Computed values

PtCu6 (R-3), neutral O interstitial, 28-atom cell, Cu-rich / GGA-PBEsol / formation energy 0.2 eV
monoclinic Sn₃TaS₂Se₆ (P2/m), free-standing 2D crystal, 1L / r²SCAN+D3(BJ)+SOC / mean density of states in a window of roughly ±0.2 eV centred on EF 0.146 states/eV per atom
triclinic ZrInAgTe₃ (P1̄), As dopant on a Te site (3-fold site), 1-in-18 replacement / GGA-PBEsol / lattice parameter along the a axis 4.061 Å / unit cell dimension b 8.633 Å / c lattice constant 9.894 Å / average distance from the impurity site to the 3 nearest atoms 2.641 Å / change in average atomic volume -1.553 %
V7Ge (I4/mmm), neutral Ge-on-V antisite (site 2 of 3), 32-atom cell, Ge-rich / HSE06 (remark: doubtful: it includes the strain energy of another functional's geometry) / formation energy -2.1 eV
Pd2In3 (P-3m1), Y substituting for Pd, 5.56% Y / vdW-DF3-opt2 / mean density of states in a window of roughly ±0.4 eV centred on EF 0.347 states/eV per atom
YSc4AlN6 (Pm), neutral Sc vacancy (site 2 of 4), 24-atom cell / DD-RSH-CAM (remark: doubtful: the moment doesn't fit the electron count, so bands are partly filled on this k-mesh) / calculated max. energy gap near EF 0.849 eV / calculated E_LUMO − E_HOMO 0.000 eV / M_tot per cell 1.5 μB / largest atomic spin magnetic moment 0.482 μB
tetragonal Co₃Si (100) surface (I4/mmm), 5.3 Å thick film / EV93 / calculated band gap 0.0 eV; vs experiment: bulk Co3Si (phase not stated): band gap = 0 eV (metallic, no gap)
Ti2Pt2In (P4/mbm), (100) surface, 7.4 Å film / r²SCAN / surface energy γ 2.0 J/m^2
Pt3Pd2Zn4 (P-3m1), (11-20) surface, 8.5 Å film / r²SCAN+rVV10+SOC / mean density of states in a window of roughly ±0.2 eV centred on EF 0.334 states/eV per atom
orthorhombic Bi₈Mg₄Eu₃Sr (Amm2) / HSE06 / largest atomic spin magnetic moment 7.020 μB / ΔH_mix relative to EuMgBi₂ (I4/mmm) and SrMgBi₂ (I4/mmm) -0.029 meV/atom
tetragonal Co₂RuTa (100) surface (I4/mmm), 5.5 Å thick film / r²SCAN / mean density of states in a window of roughly ±0.2 eV centred on EF 1.419 states/eV per atom
orthorhombic GaZn₃Ir₂Fe₄Ru₂Ti₄ (Fmm2) / MACE-MPA-0 (machine-learned potential) / compression modulus 178 GPa
monoclinic Sn₂CdPbS₄ (Pm), free-standing 2D crystal, 1L / rVV10 / me* 0.15 m_e
trigonal ZnMn₂O₆ (P3̄1m), neutral Cu at an interstitial site, 27-atom host supercell / r²SCAN (remark: doubtful) / largest host-atom relaxation distance 0.307 Å
Hg4SiGe3S4 (Cm) / PET-OMAD-S (machine-learned potential) / polycrystalline shear wave velocity 1.278 km s⁻¹ / Debye temperature ΘD from the average sound velocity 151.7 K
TiMnCoGe (F-43m), neutral Ge-on-Co antisite, 32-atom cell, from the pure elements / MACE-MPA-0 (machine-learned potential) / formation energy 2.6 eV
TiGeO4 (I-4m2), (100) surface, 9.3 Å film / LDA / conduction band minimum below the vacuum level 4.8 eV
monoclinic ZrTeS₄ (C2/m), free-standing 2D crystal, 3 layers thick / MS-B86bl (remark: doubtful) / me* 0.32 m_e
RaCa2As2 (P-3m1) / GGA-PBEsol / enthalpy of formation -1.1 eV/atom
rhombohedral Pt₃Rh (112̄0) surface (R3̄m), 12.4 Å thick film / r²SCAN+SOC / mean density of states in a window of roughly ±0.2 eV centred on EF 1.635 states/eV per atom
TaNbNi (Fddd) / MACE-MPA-0 (machine-learned potential) / enthalpy of formation -0.2 eV/atom
tetragonal Al₅GaAg (P4/mmm) / r²SCAN / mean density of states in a window of roughly ±0.4 eV centred on EF 0.359 states/eV per atom
tetragonal IrRuLaB₂ (100) surface (I4̄m2), 7.8 Å thick film / SG4 / mean density of states in a window of roughly ±0.2 eV centred on EF 0.510 states/eV per atom
trigonal MnMg₃N₃ (P3̄), neutral N vacancy defect, 42 atoms per supercell, pure elements as reference / r²SCAN / formation energy 2.9 eV